Simulation summary

r²SCAN+rVV10 run on K3LaBi2Te6 (No. 12) finished: formation energy = -1.1 eV per atom
DFT (r2SCAN) run on ScCoRh2B (P4/mmm) finished: mean Bader charge (Sc) = 1.67 e, mean Bader charge (Co) = -0.06 e, mean Bader charge (Rh) = -0.72 e, mean Bader charge (B) = -0.18 e
DFT (r2SCAN) run on Ti6CuAl (P-6m2) finished: volume = 16 Å³ per atom
DFT (r2SCAN) run on PtAs (No. 164) finished: volume = 19 Å³ per atom
r²SCAN+rVV10 run on La6Si2SbTe3 (No. 12) finished: mean Bader basin volume (La) = 24.4 Å³, mean Bader basin volume (Si) = 38.2 Å³, mean Bader basin volume (Sb) = 42.9 Å³, mean Bader basin volume (Te) = 43.7 Å³
DFT (r2SCAN) run on BaI2F8 (No. 82) finished: formation energy = -2.2 eV per atom
r²SCAN+U run on DyMn2O5 (No. 55) finished: shear modulus = 91.9 GPa, Young's modulus = 235 GPa, Poisson ratio = 0.28, density = 6.70 g/cm³, hydrostatic bulk modulus = 172 GPa, universal anisotropy index = 0.35; vs measured: density = 6.6 g/cm³ (X-ray)
r²SCAN+U run on Ac2NiMnO6 (No. 12) finished: field gradient Vzz (Ni) = -0.128 ×10²¹ V/m², field gradient's asymmetry (Ni) = 0.26, quadrupole coupling size (Ni) = 0.502 MHz, highest NQR line (Ni) = 0.254 MHz, field gradient Vzz (Mn) = 0.084 ×10²¹ V/m², field gradient's asymmetry (Mn) = 0.52
r²SCAN+rVV10 run on Rb2KCdBr5 (No. 140) finished: formation energy = -1.6 eV per atom
hybrid DFT (HSE06) run on CaNi2O4 (Pbcm) finished: sizes of the largest moments within atomic spheres (Ni) = 0.94 μB
DFT (r2SCAN) run on Ba3Pd9SbP2 (No. 164) finished: formation energy = -0.7 eV per atom
r²SCAN+rVV10 run on Na8OI3Br3 (No. 166) finished: electrons per atom (filled shells, O 2p) = 5.4, band centre from the valence band top (filled shells, O 2p) = -0.16 eV, electrons per atom (filled shells, I 5p) = 5.7, band centre from the valence band top (filled shells, I 5p) = -1.72 eV, electrons per atom (filled shells, Br 4p) = 5.7, band centre from the valence band top (filled shells, Br 4p) = -2.50 eV
DFT (r2SCAN) run on CdPdPt2O6 (No. 65) finished: elastic constant (C11) = 373 GPa, elastic constant (C12) = 171 GPa, elastic constant (C13) = 119 GPa, elastic constant (C22) = 346 GPa, elastic constant (C23) = 153 GPa, elastic constant (C33) = 326 GPa
r²SCAN+U run on BiFe(BO3)2 (R-3) finished: bulk over shear modulus = 2.36, longitudinal sound speed = 6.53 km/s, transverse sound speed = 3.40 km/s, mean sound speed = 3.80 km/s, Debye temperature = 512 K, minimum lattice thermal conductivity = 1.5 W/(m K)
r²SCAN+rVV10 run on Rb2NaGeBr5 (No. 36) finished: field gradient Vzz (Na) = 0.56 ×10²¹ V/m², field gradient's asymmetry (Na) = 0.08, quadrupole coupling size (Na) = 1.42 MHz, highest NQR line (Na) = 0.710 MHz, field gradient Vzz (Ge) = -3.48 ×10²¹ V/m², field gradient's asymmetry (Ge) = 0.62
r²SCAN+rVV10 run on anti-Ruddlesden-Popper Sr4Sb2O (I4/mmm) finished: hole mass (in the ab plane) = 0.37 m_e, hole mass (along c) = 1.6 m_e
DFT (r2SCAN) run on Pd8Sn2Bi (No. 12) finished: states at the Fermi level = 0.41 per eV per atom
DFT (r2SCAN) run on Nb3In (No. 123) finished: resistivity times mean free path along worst axis = 20.4 ×10⁻¹⁶ Ω m²
DFT (r2SCAN) run on Ti5SnSb2 (No. 140) finished: field gradient Vzz (Sn) = 11.8 ×10²¹ V/m², field gradient's asymmetry (Sn) = 0.00, field gradient Vzz (Sb) = 14.2 ×10²¹ V/m², field gradient's asymmetry (Sb) = 0.51, quadrupole coupling size (Sb) = 187 MHz, highest NQR line (Sb) = 53.5 MHz
DFT (r2SCAN) run on Li3AlF6 (No. 33) finished: bulk modulus = 67 GPa
DFT (r2SCAN) run on HfCrC (No. 189) finished: states at the Fermi level = 0.27 per eV per atom
hybrid DFT (HSE06) run on In3OCl7 (No. 156) finished: computed band gap = 4.2 eV
r²SCAN+rVV10 run on Co2HfNb4Se12 (No. 12) finished: mean Bader basin volume (Co) = 11.2 Å³, mean Bader basin volume (Hf) = 17.4 Å³, mean Bader basin volume (Nb) = 13.3 Å³, mean Bader basin volume (Se) = 26.9 Å³
r²SCAN+U run on Li2MnCl4 (No. 74) finished: electrons per atom (filled shells, Mn 3d) = 5.2, band centre from the valence band top (filled shells, Mn 3d) = -2.67 eV, electrons per atom (filled shells, Cl 3p) = 5.7, band centre from the valence band top (filled shells, Cl 3p) = -2.21 eV